DFT results

Ga6NP4As [P3m1] by PET-MAD-S 1.6 (machine-learned potential) => elastic stiffness constant C44 44.72 GPa, isotropic Poisson ratio (VRH) 0.257, calculated Vickers hardness (empirical relation) 7.516 GPa, polycrystalline P-wave velocity 5.764 km s⁻¹, isotropic aggregate VS 3.297 km s⁻¹, Debye temperature from elastic wave velocities 408.2 K
C9H5N [P-1] by r²SCAN+rVV10 (remark: doubtful) => electron effective mass m* 2.06 mₑ
Cu2ZnGeTe4 [I-42m], +1% biaxial strain in the (110) plane, other dimensions held by r²SCAN => computed energy band gap 0.0 eV
shandite-type Rh3Pb2S2, +0.8% biaxial strain in the (0001) plane by PET-OMAD-S (machine-learned potential) => strain energy 1.399 meV per atom, mean in-plane stress (negative in compression) 1.485 GPa
intermetallic Cd3Y4Fe2 [P2/m], spins alternating (010) planes by PBEsol => mass per unit volume 6.744 g cm⁻³, average nearest-neighbour interatomic distance 2.689 angstrom
hafnium titanium telluride (HfTi2Te6) [P-31m], +2.4% biaxial strain in the (0001) plane by r²SCAN+D3(BJ) (remark: doubtful: the average over energy may be far from the value at the Fermi level itself, and can even change the other way) => density of electronic states g(E) within roughly 0.2 eV on either side of the Fermi level 0.419 states/eV per atom
C26H17F2NO4 [P-1], at 4 GPa by mBEEF => computed energy band gap 2.9 eV
intermetallic Ag7Pb3 [C2/m], at 7.5 GPa by PBEsol => volume 19 A^3/atom
magnesium cadmium mercury sulfide (MgCd2HgS4) [I-42m], +0.8% uniaxial strain along [100] by PBE0-1/3 => computed energy band gap 3.4 eV
magnesium cadmium beryllium telluride (MgCdBe2Te4) [P3m1] by HSE06 => computed energy band gap 2.4 eV
intermetallic Ni3Cd [I4/mmm] by r²SCAN+SOC => net spin moment 0.4 μB per atom
InAl11O17 [P63/mmc], +2% biaxial strain in the (10-10) plane, other dimensions held by r²SCAN => strain energy 10.03 meV per atom, mean in-plane stress (negative in compression) 7.183 GPa